[r²SCAN] PdLi2Sb (space group F-43m), neutral palladium on the lithium site (PdLi) (next to 4 Li and 4 Pd), relative to the pure elements, supercell of 32 atoms: E_form = 0.97 eV
[MACE-MPA-0 (machine-learned potential)] ZnCd4Mg2Se7 (space group R3m), neutral cadmium vacancy (VCd) (site 2 of 4), relative to the pure elements, supercell of 42 atoms: E_form = 2.34 eV
[HSE06] AuCo4Zr (space group F-43m), neutral gold vacancy (VAu), relative to the pure elements, supercell of 24 atoms (remark: doubtful: it includes the strain energy of another functional's geometry): E_form = 2.66 eV
[optPBE-vdW] Al2Zn13 (space group R-3m), neutral aluminum self-interstitial (Al_{i}), 30-site supercell, μ_Al at the Al-rich limit (remark: doubtful: it includes the strain energy of another functional's geometry): E_form = 1.16 eV
[PET-OMat-S (machine-learned potential)] Pd9NbHf2 (space group P4/mmm), neutral niobium on the palladium site (NbPd) (site 2 of 4), relative to the pure elements, supercell of 24 atoms: E_form = 2.38 eV
[HSE06] Sc2Se3 (space group R-3), neutral scandium self-interstitial (Sc_{i}), 40-site supercell, μ_Sc at the Sc-rich limit (remark: doubtful: it includes the strain energy of another functional's geometry): E_form = -1.09 eV
[MS-PBEl] ordered IrGa0.75Al0.25 (space group P4/mmm), neutral interstitial helium (He_{i}), relative to the pure elements, supercell of 32 atoms (remark: doubtful: it includes the strain energy of another functional's geometry): E_form = 5.20 eV
[HSE06] W7Mo (space group R-3m), neutral W vacancy (site 1 of 3), 32-atom cell, W-rich (remark: doubtful: it includes the strain energy of another functional's geometry): E_form = 4.09 eV